Calculated properties

Calculations on an O atom (bonded to 2 In, 1 Ga and 1 Zn; 3.03 Å from the defect) at an O vacancy (charge +2; the missing O was bonded to 1 Ga and 2 Zn; nearest metals Zn at 2.6 Å, Zn at 2.8 Å, Zn at 2.9 Å, Ga at 2.9 Å and Ga at 3.5 Å) in a-InGaZnO4 with HSE06 on r2SCAN geometries (remark: such values missed their lab check; a learned potential made the glass) yield a ¹⁷O C_Q of -4.84 MHz.

Calculations on the band of the O-H stretch of OH bonded to two In (one mode per cell) at the reacting site before the step O-H* + MoO2Cl2 → O-MoO2Cl* + HCl on hydroxylated bixbyite-phase In2O3(111) with 3.4 × 10¹⁴ bridging OH per cm² (supercell cross-section 1.8 nm²) with r2SCAN+rVV10 (remark: such values missed their lab check in r2SCAN+rVV10) yield a harmonic vibrational wavenumber ν̃ of 3801 cm^-1, a Morse estimate of the anharmonic vibrational wave number of 3614 cm^-1 and a harmonic freq. (deuterated, H → D) of 2768 cm^-1.

With HSE06-D3(BJ)//r2SCAN+rVV10, we obtain for the ligand transfer F* + SiCl4 → Cl* + SiFCl3, which hands Cl to a top Al atom (originally bonded to 3 O and 3 F) on (0001) surface of fluorinated α-Al2O3, 15.3 F atoms/nm² (1.37 nm^2 surface supercell) (remark: not checked against measurements) a reactant adsorption energy before reaction (negative means binding) of -0.44 eV and a net reaction energy including product desorption, relative to the separated reactants, for the lowest-energy surface form found of 0.52 eV.

With RPBE on rescaled r2SCAN geometries, we obtain for interstitial oxygen in TiAl3 (titanium trialuminide) [I4/mmm, no. 139] (lowest-energy site, O referenced to H2O with H2 as by-product) (remark: not checked against measurements) a dissolution energy neglecting zero-point vibrations of 0.63 eV and an energy of solution corrected for zero-point vibrations using r2SCAN frequencies of 0.40 eV.